First-principles data

| Formula | Case | Theory | log10 k_fwd (s⁻¹) at 200 °C | log10 k_fwd (s⁻¹) at 300 °C | log10 k_fwd (s⁻¹) at 400 °C | log₁₀(k_−1/s⁻¹), reverse step, per site with θ = 1 for each reacting adsorbate, T = 300 °C |
|---|---|---|---|---|---|---|
| the reaction CH3CH2OH* → CH3CHOH* + H* on Ru(0001) precovered with 5.9 Cl per nm² | 1.02 nm² cell | harmonic transition-state theory on RPBE//rev-vdW-DF2 | -0.1 | 2.0 | 3.5 | 9.1 |